Simulation summary

Task: estimate the r2SCAN result for the neutral point defect Ba_i in trigonal BaGaAl intermetallic (No. 156) (cell size N_atoms = 54).
Answer: largest atomic shift in the host crystal 0.555 Å

Q: What does r2SCAN give for the neutral point defect Li_i in tetragonal InAl2BN4 (No. 111) (cell size N_atoms = 64)?
A: The largest atomic shift in the host crystal is 0.916 Å.

Task: estimate the r²SCAN+D3(BJ) result for the neutral point defect Ti_Zr in trigonal Zr2TiVS8 (zirconium titanium vanadium sulfide) (No. 164) (cell size N_atoms = 36) (remark: doubtful: the cells may differ in a second way, such as a distortion that only some of them made, so their differences needn't come from the stated change).
Answer: largest atomic shift in the host crystal 0.185 Å

Task: estimate the r2SCAN result for the neutral point defect B_i in orthorhombic Ag6Cu5Al intermetallic (No. 38) (cell size N_atoms = 36).
Answer: largest atomic shift in the host crystal 0.416 Å

Task: estimate the r2SCAN result for the neutral point defect H_i in orthorhombic SrPtO3 (strontium platinum oxide) (No. 63) (cell size N_atoms = 30).
Answer: largest atomic shift in the host crystal 0.240 Å

Q: What does r2SCAN give for the neutral point defect Br_i in tetragonal Rb2PtBr2I4 (No. 139) (cell size N_atoms = 36)?
A: The largest atomic shift in the host crystal is 0.167 Å.

Task: estimate the PBEsol result for a neutral N interstitial in Au6Zn8Sn (R-3) (30-atom cell).
Answer: largest atomic shift in the host crystal 2.118 Å

Task: estimate the r2SCAN result for the neutral point defect Cd_i in rhombohedral Cd7Se6Te (No. 160) (cell size N_atoms = 42).
Answer: largest atomic shift in the host crystal 0.237 Å

Q: What does r2SCAN give for the neutral point defect H_i in tetragonal La2CuZn4Ga3 intermetallic (No. 115) (cell size N_atoms = 30)?
A: The largest atomic shift in the host crystal is 0.103 Å.

Q: What does r2SCAN give for the neutral point defect O_i in cubic Hf2Rh6C (hafnium rhodium carbide) (No. 225) (cell size N_atoms = 36)?
A: The largest atomic shift in the host crystal is 0.179 Å.

Task: estimate the r2SCAN result for the neutral point defect Ba_i in rhombohedral Ba2CaAu intermetallic (No. 160) (cell size N_atoms = 28) (remark: doubtful: the cell, or its vacuum, may be too small for this result).
Answer: largest atomic shift in the host crystal 2.057 Å

Q: What does r2SCAN give for the neutral point defect As_i in cubic Y4AsSe3 (No. 221) (cell size N_atoms = 32)?
A: The largest atomic shift in the host crystal is 2.441 Å.

Task: estimate the r2SCAN result for the neutral point defect O_i in orthorhombic IrIn2BiO8 (iridium indium bismuth oxide) (No. 65) (cell size N_atoms = 24) (remark: not the ground state).
Answer: largest atomic shift in the host crystal 0.683 Å

Q: What does HSE06 give for a neutral O interstitial in Zr2TiGeO8 (I-4) (24-atom cell)?
A: The largest atomic shift in the host crystal is 0.883 Å.

Q: What does r2SCAN give for the neutral point defect F_i in trigonal Na3Ba3PBi2 (No. 157) (cell size N_atoms = 27)?
A: The largest atomic shift in the host crystal is 0.450 Å.

Task: estimate the r2SCAN result for the neutral point defect H_i in cubic Y2ZnIn intermetallic (No. 225) (cell size N_atoms = 32).
Answer: largest atomic shift in the host crystal 0.275 Å

Task: estimate the r2SCAN result for a neutral La interstitial in La2Pt3AuSi4 (P-4m2) (30-atom cell).
Answer: largest atomic shift in the host crystal 2.121 Å

Q: What does r2SCAN give for the neutral point defect O_i in tetragonal TaAu2Cu intermetallic (No. 123) (cell size N_atoms = 32)?
A: The largest atomic shift in the host crystal is 0.540 Å.

Task: estimate the r2SCAN result for a neutral In interstitial in In5As2Sb3 (C2/m) (30-atom cell).
Answer: largest atomic shift in the host crystal 0.690 Å

Q: What does r2SCAN give for the neutral point defect Te_i in monoclinic ordered Sn0.4Ge0.6Te (No. 8) (cell size N_atoms = 40)?
A: The largest atomic shift in the host crystal is 1.070 Å.

Task: estimate the r2SCAN result for the neutral point defect C_i in cubic Sc3Ga intermetallic (No. 221) (cell size N_atoms = 32).
Answer: largest atomic shift in the host crystal 0.023 Å

Q: What does r²SCAN+D3(BJ) give for the neutral point defect H_i in trigonal TaPtSSe3 (No. 156) (cell size N_atoms = 24)?
A: The largest atomic shift in the host crystal is 0.401 Å.

Task: estimate the r2SCAN result for the neutral point defect H_i in cubic Nb3Pd intermetallic (No. 223) (cell size N_atoms = 32).
Answer: largest atomic shift in the host crystal 0.160 Å

Task: estimate the r2SCAN result for the neutral point defect Ag_i in tetragonal Ca2Ag3AlSn4 intermetallic (No. 115) (cell size N_atoms = 30).
Answer: largest atomic shift in the host crystal 0.979 Å